Calculated properties

Crystal; Symmetry; Method; Result
SrGeOS2; P212121; r²SCAN; distance to the next valence band 0.00 eV
KTlSnTe2; C2/m; r²SCAN+rVV10; "electrons per atom (filled shells, K 3p) 6.0; band centre from the valence band top (filled shells, K 3p) -14.74 eV; electrons per atom (filled shells, Tl 6s) 1.9; band centre from the valence band top (filled shells, Tl 6s) -5.50 eV; electrons per atom (filled shells, Tl 6p) 1.2; electrons per atom (filled shells, Sn 5s) 1.8"
intermetallic CaYAgSn; F-43m; r²SCAN; "interband ε2 (3 eV) 13; interband ε2 (5 eV) 5.0"
intermetallic Mo2IrPd; Pmm2; r²SCAN; calculated band gap with spin-orbit coupling 0.00 eV
intermetallic NbVMn2; Pmma; r²SCAN; "plasma frequency 5.04 eV; rms Fermi velocity 4.53 ×10⁵ m/s; resistivity times mean free path 9.40 ×10⁻¹⁶ Ω m²; lowest plasma frequency 4.36 eV; highest plasma frequency 5.47 eV; resistivity times mean free path along best axis 7.87 ×10⁻¹⁶ Ω m²"
Ba2CuSn2F14 (barium copper tin fluoride); C2/c; r²SCAN; hole mass (along b) 34 m_e
Ag3F12Sb; P-1; r²SCAN; "hole mass (at 10° from a) 1.9 m_e; hole mass (at 20° from b) 6.2 m_e; hole mass (at 15° from the normal to the ab plane) 7.7 m_e"
Tl3Y3SnS8; R-3m; r²SCAN+rVV10; "calculated least direct gap 0.27 eV; calculated band gap with spin-orbit coupling 0.22 eV"